{"compound": "tetragonal indium oxide", "space_group": "P-4m2, #115", "method": "r2SCAN+U", "density [g/cm³]": 6.56, "states at Fermi level [per eV per atom]": 0.087, "experimental value": "In2O3 (phase not stated): density = 7.179 g/cm³ (cubic)"}
{"compound": "monoclinic Ag2HfO3", "space_group": "Cm, #8", "method": "r²SCAN", "density [g/cm³]": 8.14, "energy above competing phases [meV/atom]": 33, "cohesive energy [eV/atom]": 5.38}
{"compound": "monoclinic Se6SiZr2", "space_group": "P2_1/c, #14", "method": "r2SCAN+rVV10", "density [g/cm³]": 4.87, "energy above competing phases [meV/atom]": 5, "cohesive energy [eV/atom]": 4.88}
{"compound": "tetragonal FeIr8", "space_group": "I4/mmm, #139", "method": "r²SCAN", "density [g/cm³]": 20.98, "energy above competing phases [meV/atom]": 38, "cohesive energy [eV/atom]": 6.88, "states at Fermi level [per eV per atom]": 0.87}
{"compound": "Sr2CuNiCoFeN4", "space_group": "Pccm", "method": "r²SCAN", "density [g/cm³]": 6.05, "energy above competing phases [meV/atom]": 124, "cohesive energy [eV/atom]": 4.39, "states at Fermi level [per eV per atom]": 0.11}
{"compound": "tetragonal AlIrMn2", "space_group": "P4/mmm, #123", "method": "r²SCAN", "density [g/cm³]": 9.83, "energy above competing phases [meV/atom]": 13, "cohesive energy [eV/atom]": 4.83, "states at Fermi level [per eV per atom]": 0.48}
{"compound": "Ra2Ba4Au3Sb3", "space_group": "Amm2", "method": "r2SCAN+rVV10", "density [g/cm³]": 7.28, "energy above competing phases [meV/atom]": 103, "cohesive energy [eV/atom]": 3.65, "states at Fermi level [per eV per atom]": 0.13}
{"compound": "K2Ba2SCl4", "space_group": "Pm", "method": "r²SCAN", "density [g/cm³]": 3.03, "energy above competing phases [meV/atom]": 34, "cohesive energy [eV/atom]": 4.03}
{"compound": "orthorhombic Mn3W", "space_group": "Cmcm, #63", "method": "r²SCAN", "density [g/cm³]": 10.25, "energy above competing phases [meV/atom]": 181, "cohesive energy [eV/atom]": 4.23, "states at Fermi level [per eV per atom]": 0.74}
{"compound": "monoclinic antimony(III) oxyfluoride", "space_group": "P2_1/m, #11", "method": "r2SCAN+rVV10", "density [g/cm³]": 5.13, "cohesive energy [eV/atom]": 4.10}
{"compound": "Sr2HfRuO6", "space_group": "I4/m", "method": "r²SCAN", "density [g/cm³]": 7.10, "energy above competing phases [meV/atom]": 8, "cohesive energy [eV/atom]": 6.17, "states at Fermi level [per eV per atom]": 0.28}
{"compound": "hexagonal N4Si2Ti", "space_group": "P6_3/mmc, #194", "method": "r²SCAN", "density [g/cm³]": 3.63, "energy above competing phases [meV/atom]": 175, "cohesive energy [eV/atom]": 5.99}
{"compound": "triclinic MgNiPtS4Zn", "space_group": "P1, #1", "method": "r2SCAN+rVV10", "density [g/cm³]": 5.68, "energy above competing phases [meV/atom]": 185, "cohesive energy [eV/atom]": 4.09}
{"compound": "monoclinic O6RuSi2", "space_group": "C2/c, #15", "method": "r²SCAN", "density [g/cm³]": 4.05, "energy above competing phases [meV/atom]": 149, "cohesive energy [eV/atom]": 5.89}
{"compound": "monoclinic Ga2LaO6Y", "space_group": "C2, #5", "method": "r²SCAN", "density [g/cm³]": 5.91, "energy above competing phases [meV/atom]": 14, "cohesive energy [eV/atom]": 6.07}
{"compound": "monoclinic Ga2SeTe", "space_group": "Cm, #8", "method": "r2SCAN+rVV10", "density [g/cm³]": 5.21, "energy above competing phases [meV/atom]": 18, "cohesive energy [eV/atom]": 3.35}